At the BEEF-vdW level, Li5PS (P4/mmm, tetragonal) shows a cell volume per atom of 14.0 Å3/atom.